DFT results

1. Co2WSi2 (space group I4/mmm): PET-OMat-S (machine-learned potential) (remark: without LO-TO splitting) highest Γ-point phonon frequency 567 cm⁻¹
2. Cr2Se2ClI (space group Pmm2), +1% biaxial strain in the (001) plane: HSE12s total magnetic moment per atom 1.00 Bohr magnetons per atom
3. trigonal Hf4S3Se7Sn (space group P3m1), -1.6% uniaxial strain parallel to [1-100]: rev-vdW-DF2 cell volume per atom 24.0 Å^3/atom
4. orthorhombic CuF4Sr (space group Cmcm): r²SCAN ΔEf -2.95 eV per atom